| Compound | Space group | Case | Theory | Remark | Result |
|---|---|---|---|---|---|
| hafnium tungsten silicide (HfWSi) | Pnma | W-site Al, 1 in 8 | PBEsol | - | substitution energy E_sub 0.5 eV |
| hafnium zirconium titanium nitride (HfZr2TiN4) | P3m1 | (11-20) facet, 6.2 Å film | HSE06 | doubtful: it includes the strain energy of another functional's geometry | surface energy per unit area 2.4 J/m2 |
| barium platinum oxide (Ba4PtO6) | R-3c | Pt-site Fe, 1 in 4 | r²SCAN | - | calculated largest energy gap near the Fermi level 1.018 eV; calculated HOMO-LUMO gap 0.000 eV |
| Te2As2Se | - | Sc substituting for Te in a sheet, 1 in 24 | HISS | doubtful | electron affinity χ 5.0 eV |
| scandium titanium zinc nitride (Sc2TiZnN) | P2/m | Zn-site Al, 1 in 6 | PBEsol | - | substitution energy E_sub -0.6 eV |
| ordered Sn0.4Si0.1Ge0.5 | Cm | neutral Si on the Ge site (site 5 of 5), 30-atom cell, from the pure elements | r²SCAN | - | ΔE_f 0.2 eV |
| Fe-Pt-Pd compound Fe4PtPd | F-43m | Fe-site Au, 3.12% Au | PBEsol | - | density of states within about 0.4 eV of the Fermi energy 0.856 states/eV per atom; spin polarization near E_F -10.35 %; net magnetic moment of the simulation cell (spin only) 77.99 μ_B; largest local spin magnetic moment μ_spin 2.434 μ_B |
| Ga2Se2Te | I4_1md | Ga-site In, 1 in 12 | LDA | doubtful: it includes the strain energy of another functional's geometry | substitution energy E_sub 0.2 eV |